{"formula": "O vacancy decorated with 2 H atoms in the interfacial region of Si4O5N2 on Si(001)", "case": "d_int = 0.6 Å (in a-Si4O5N2, from interface #1)", "xc": "DFT-r2SCAN", "remark": "one site in one model; this method missed its lab check", "Si-H bond length (charge state 0) [Å]": 1.463, "harmonic Si-H stretch wavenumber (charge state 0) [cm-1]": 2344, "anharmonic Si-H stretch wavenumber (charge state 0) [cm-1]": 2282, "harmonic Si-D stretch wavenumber (charge state 0) [cm-1]": 1687, "anharmonic Si-D stretch wavenumber (charge state 0) [cm-1]": 1654}